[r2SCAN] monoclinic Ca₂Zr₃O₈ (space group C2/m) (remark: without LO-TO splitting): top zone-centre optical mode = 644 cm^-1
[HSE06] ScGe2SbS5 (space group Cm) (remark: without LO-TO splitting): top zone-centre optical mode = 323 cm^-1
[CHGNet 0.3.0+D3(BJ) (machine-learned potential)] hexagonal Te₂Se (space group P6₃mc), under 3 GPa (remark: without LO-TO splitting): top zone-centre optical mode = 137 cm^-1
[MACE-MPA-0 (machine-learned potential)] tetragonal Sc₃PdN (space group I4/mcm) (remark: without LO-TO splitting): top zone-centre optical mode = 385 cm^-1
[HSE06] orthorhombic Zn₂CdHgS₃Se (space group Amm2), (100) plane strained biaxially by +2.25%, remaining dimensions unchanged (remark: without LO-TO splitting): top zone-centre optical mode = 282 cm^-1
[PET-OMat-S (machine-learned potential)] monoclinic TaB₃ (space group C2/m) (remark: without LO-TO splitting): top zone-centre optical mode = 881 cm^-1
[HSE06] tetragonal Rb₂NaIrCl₆ (space group I4/m) (remark: without LO-TO splitting): top zone-centre optical mode = 336 cm^-1
[PBEsol] orthorhombic TaRh₂B₄ (space group Immm), uniaxial strain ε = +0.75% along [001] (remark: without LO-TO splitting): top zone-centre optical mode = 743 cm^-1